Simulation summary

r2SCAN meta-GGA run on defect chalcopyrite ZnGa2S4, uniaxial ε_[100] = +1%, ε⊥ = 0 finished: conduction-band effective mass = 0.24 m0
DFT (PBE) run on Ge1 N4 Si1 Sn1 (space group Pm), -1.2% biaxial strain parallel to (100) finished: conduction-band effective mass = 0.31 m0
DFT (PBE) run on Ga1 Li1 Mg6 O8 (space group P4/mmm), +1% uniaxial strain parallel to [110] finished: conduction-band effective mass = 0.42 m0
PBE+D3(BJ) run on Ge1 S2 Se2 Sn1, 2D form (remark: doubtful: the gap is so narrow that the bands may be inverted) finished: conduction-band effective mass = 0.33 m0
DFT (PBE) run on MnHfO3 (space group R3c), +1.5% biaxial strain in the (0001) plane finished: conduction-band effective mass = 0.82 m0
r²SCAN+rVV10 run on Bi5Sb3Se12 (space group Pm), +3.6% shear strain between [100] and [010] finished: conduction-band effective mass = 0.35 m0
DFT (PBE) run on Cd1 O3 Si1 (space group C2/m), -1.5% biaxial strain parallel to (100) finished: conduction-band effective mass = 0.35 m0
LAK run on Br1 Cl3 K4 (space group Pmmm), -2.4% biaxial strain parallel to (010) finished: conduction-band effective mass = 0.39 m0
DFT (PBE) run on Mg2GeSiN4 (space group Pc), -1.5% uniaxial strain along [010] finished: conduction-band effective mass = 0.30 m0
DFT (PBEsol) run on Ge1 N4 Si1 Zn2 (space group Pc), +1% uniaxial strain parallel to [001] finished: conduction-band effective mass = 0.25 m0
r2SCAN meta-GGA run on Nb1 O8 Sc1 Si2 (space group I-4m2) finished: conduction-band effective mass = 2.10 m0
DFT-LDA run on Sb2 Se3 (space group Pnma), uniaxial ε_[010] = +3%, ε⊥ = 0 (remark: doubtful) finished: conduction-band effective mass = 0.23 m0 [observed: unstrained Sb2 Se3 (Pnma): electron mass 2.2 m_e]